Calculated properties

| compound | symmetry | system | method | remark | result |
|---|---|---|---|---|---|
| Si(111):H with one H per top Si | - | etch step (*Si)SiH2F → *SiF + SiH2(g) (SiH2 leaving), 1.15 nm² surface cell | r2SCAN+rVV10 | the saddle covers only part of the step | silicon-fluorine distance in the transition-state geometry, for the bond that forms 1.78 Å; r(Si-F) at the TS, bond broken 1.90 Å; r‡(Si-Si), bond cleaved in the reaction 2.81 Å; ν<sub>imag</sub> of the transition state (lower bound) 145 1/cm |
| In-Ga-O in the amorphous phase (In:Ga at. ratio 3:1) | - | In atom (bonded to 5 O and 1 H; to 6 O without the defect; 1.97 Å from the defect) at an O vacancy holding one H (charge -1; as H on metal; the missing O was bonded to 2 In and 2 Ga; nearest metals Ga at 2.0 Å, In at 2.2 Å, In at 2.4 Å, Ga at 2.5 Å and Ga at 3.3 Å) | LAK on r2SCAN geometries | such values missed their lab check, which had only other elements; a learned potential made the glass; it may ionize in a larger cell; metals trap two of the electrons, and in HSE06 such forms are almost never as stable as charge +1; includes a lasting rearrangement of the glass | ¹¹⁵In quadrupole coupling C_Q (eQV_zz/h) -157 MHz |
| a-In–Ga–Zn–O with cation ratio In:Ga:Zn = 1:3:6 | - | Ga atom (neighbours O at 1.80, 1.85, 1.85 and 1.88 Å; nearest metal Zn at 2.94 Å; 2.54 Å from the defect) at interstitial H (charge 0; as H on metal; nearest metals Zn at 1.7 Å, Zn at 1.7 Å, Ga at 2.5 Å, Zn at 2.9 Å and In at 3.4 Å) | LAK on r2SCAN geometries | a learned potential made the glass; the structure isn't a minimum in HSE06; this form is never the stable one in HSE06 | atomic s spin population ρ<sub>s</sub> in the PAW sphere -0.002 electrons; l = 1 projected spin population in the atom's PAW augmentation sphere -0.004 electrons; local d spin magnetization in the PAW sphere -0.001 electrons |
| porous organosilicate glass (SiCOH) with two methyl groups to three Si (modelled as Si27C18O45H54) | - | reaction Si-CH3 + NH3 → Si-NH2 + CH4 of one molecule with one Si-CH3 bond, at one 1.83 Å bond picked as typical, with the attacked Si bonded to 3 O and 1 C, and the leaving C to 3 H and 1 Si at angles of 110°, 110° and 112° to the bond | r2SCAN+rVV10 | not checked against measurements; the glass is a bond-switching model | pre-reaction complex (PRC) formation energy from the free gas molecule and the empty glass host -0.33 eV |
| t-Hf<sub>0.5</sub>Zr<sub>0.5</sub>O<sub>2</sub>:Pb (P42/nmc) with 3.12% Pb on the cation sublattice and 1.56% charge-compensating V_O on the O sublattice | - | σ = 0, single SQS configuration, Zr<sub>16</sub>Hf<sub>15</sub>PbO<sub>63</sub> | r2SCAN+rVV10 | this method missed its lab check | total energy difference with respect to the polar Pca2_1 polymorph 47.4 meV per formula unit |
| wurtzite BeO | P63mc | F on O's site next to a vacancy of O, charge +1, atom: O with 4 Be at 1.59 to 1.67 Å, 2.7 Å from the defect | HSE06 ΔSCF on r2SCAN geometries | such values missed their lab check | O 1s core-level shift (CLS) referenced to the ideal bulk crystal 0.69 eV |
| the aqueous cleavage of the Si-O bond of Si(OH)2-O in the ring Si(OH)2O(SiH2O)2 (a cluster model of strained SiO2) by HF | - | 3 further explicit waters, etchant at 1 mol/L, associative path | ωB97M-V/SMD//B3LYP-D4 | this method missed its lab check; in ωB97M-V/SMD it lies below a neighboring minimum, so is no barrier from that side | relative Gibbs energy of TS2 (Si-O cleavage and H transfer, 25 °C, separated reactants = 0) 45.8 kJ/mol |
| the reaction SiClI2* → SiI2* + Cl* on Si-terminated PtSi(011) (axes b < a < c) | - | - | harmonic transition-state theory on r2SCAN+rVV10//rev-vdW-DF2 | the same calculation in rev-vdW-DF2 missed its lab check on barriers; a bond is so stretched that an adsorbate may be little more than its pieces; an earlier saddle may be higher; further bonds break past the saddle | log10(k<sub>f</sub>/s⁻¹) at 200 °C 12.0; log10(k<sub>f</sub>/s⁻¹) at 300 °C 12.1; log10(k<sub>f</sub>/s⁻¹) at 400 °C 12.1 |
| amorphous In-Ga oxide (In:Ga = 2:1) | - | O atom (neighbours Ga at 2.02 Å (which has 5 O), In at 2.05 Å (4 O), In at 2.10 Å (5 O); 2.67 Å from the defect) at an O vacancy (charge +1; the missing O was bonded to 4 In; nearest metals In at 1.9 Å, In at 2.1 Å, In at 2.3 Å, In at 2.5 Å and Ga at 3.4 Å) | DFT-r2SCAN | not checked against measurements; a learned potential made the glass; it may ionize in a larger cell; this form is never the stable one in HSE06 | ¹⁷O a<sub>iso</sub> -58.2 MHz; smallest-magnitude principal value of the ¹⁷O hyperfine tensor -44.9 MHz; principal value of A(¹⁷O) with the second-largest magnitude -45.2 MHz; largest-magnitude principal value of the ¹⁷O hyperfine tensor -84.5 MHz |
| RP-structured Sr<sub>5</sub>Ti<sub>4</sub>O<sub>13</sub> | - | (001) film clamped to the lattice of SrMoO3, space group Cmc21, the ideal Ruddlesden-Popper cell's axes a ≤ b, single domain at 0 K and fixed strain | r2SCAN+rVV10 with PBEsol's Born charges and ε∞ | this method missed its lab check; the cell is polar, so this may be a frozen ferroelectric's response | smallest principal static dielectric constant ε<sub>s</sub>,min 36.0; second-largest principal static dielectric constant 73.2; ε<sub>static</sub> (largest eigenvalue) 130 |
| gas-phase dissociative electron attachment e⁻ + ZrF(NMe2)2 → Zr(NMe2)2 + F⁻ | - | - | ωB97M-V//ωB97X-D3(BJ) | not checked against measurements; a ground state's spin is unsure; spin-contaminated | thermochemical threshold at 0 K 3.58 eV |
| clean GaAs(001) with the β2(2×4) reconstruction | - | reaction AsH3(g) → AsH2* + H* (dissociative adsorption) at the two atoms of one dimer (bare As and bare As), dimer in the top layer, surface cell of 2.55 nm² | r2SCAN+rVV10 | this method missed its lab check on barriers; a higher saddle may lie on the way | energy of the transition state above the separated reactants 1.66 eV; reverse reaction barrier 0.39 eV |
| Ta(CH<sub>3</sub>O)<sub>3</sub>(NH<sub>2</sub>)* → Ta(CH<sub>3</sub>OH)(CH<sub>3</sub>O)<sub>2</sub>(NH)* on the N-terminated ε-TaN(10-11) surface | - | - | RPBE//rev-vdW-DF2 | - | reaction barrier measured from the adsorbed reactant 1.20 eV |
| electron-attachment-induced SiH<sub>3</sub>O loss from gas-phase SnCl<sub>3</sub>(OSiH<sub>3</sub>) giving SnCl<sub>3</sub>⁻ | - | - | B2GP-PLYP-D3(BJ)//ωB97X-D3(BJ) | not checked against measurements | thermochemical threshold at 0 K -0.25 eV |
| β-Ga2O3 | C2/m | Fe on Ga's site, charge 0, spin 5/2, on the Ga site with 6 O at a mean 2.00 Å, about Cs symmetry, nucleus: Ga with 4 O at 1.83 to 1.86 Å, 3.3 Å from the atom with the most spin, mean of 2 alike | DFT-HSE06 | the isotropic part lacks core polarization | smallest-magnitude principal value of the ⁶⁹Ga hyperfine tensor 3.96 MHz; ⁶⁹Ga principal hyperfine coupling constant (second largest in magnitude) 4.58 MHz; principal value of A(⁶⁹Ga) with the greatest magnitude 6.49 MHz |
| free-standing (111) slab of polar orthorhombic (Pca21) Hf<sub>0.5</sub>Zr<sub>0.5</sub>O<sub>2</sub> with 5 cation layers | - | polar c axis, alternating Hf/Zr planes, 1 × (F⁻ added to the positive face, O → F on the negative face) per 45 Å² surface cell | r2SCAN+rVV10 | not checked against measurements | mean bond length of F bound to 1 cation (at the polarization's positive face) 1.97 Å; mean Bader charge of F bound to 1 cation (at the polarization's positive face) -0.74 e; mean M–(μ_2-O) bond distance on the face with positive bound charge 1.99 Å; average Bader charge of 2-fold coordinated O on the positive polar surface -1.24 e; mean M–(μ_3-O) bond distance on the face with positive bound charge 2.17 Å; average Bader charge of 3-fold coordinated O on the positive polar surface -1.33 e |